Calculated properties

Q: What does r²SCAN+rVV10 on rescaled r²SCAN geometries give for Cl migration by the interstitial mechanism in TiSi2 in Fddd (at rest Cl takes a site of Si and pushes that atom out, with a the shortest axis and c the longest) (remark: not checked against measurements; by separate channels that join only at a higher energy)?
A: The diffusion barrier in the (010) plane without zero-point correction is 1.28 eV and the migration energy Em within the (010) plane including r2SCAN ZPE is 1.28 eV.